DFT results

GaBi (space group P2/m) | GGA-PBEsol | DOS within ~0.2 eV of E_F 0.482 states/eV per atom | ⟨v_F⟩ 10.05 10⁵ m/s
YMnC2 (space group Cmcm, no. 63), ↑↓↑↓ spin order | HSEsol | computed electronic band gap 0.00 eV
V4Mo3Co2 (space group P-3m1, no. 164), P = 8 GPa | GGA-PBEsol | computed electronic band gap 0.00 eV
Y3BiO6 (space group R-3, no. 148) | GGA-PBEsol | G_VRH 54.50 GPa | Hill-averaged Young's modulus 144.7 GPa | C11 215.4 GPa | C12 87.61 GPa | C13 113.5 GPa
SbGaO3 (space group Pm-3m, no. 221) | GGA-PBEsol | electron effective mass m* 0.16 m_0
Hg3Zn2S5 (space group I-4m2, no. 119) | GGA-PBEsol | Debye temperature (elastic) 214.3 K
Ti2W5 (space group C2/m) | HSE | volume per atom 15.8 Å³ per atom
MgHgZnTe3 (space group Imm2, no. 44), shear strain of +5.4% between the [010] and [001] directions | MS-B86bl | computed minimum direct energy gap 0.772 eV
TaPd6Zn (space group P4/mmm, no. 123), P = 3 GPa | r2SCAN+SOC | DOS within ~0.2 eV of E_F 0.359 states/eV per atom
Cs2KSnOF5 (space group I4mm), -0.8% uniaxial strain along [110] | HSE12 | computed minimum direct energy gap 5.227 eV
Ti2Nb2WRu3 (space group P4mm) | GGA-PBEsol (remark: without LO-TO splitting) | highest phonon wavenumber at q = 0 (without LO–TO splitting) 344 cm-1
CdPtF6 (space group P-31c, no. 163) | DFT-LDA (remark: doubtful: it includes the strain energy of another functional's geometry) | formation enthalpy -1.87 eV/atom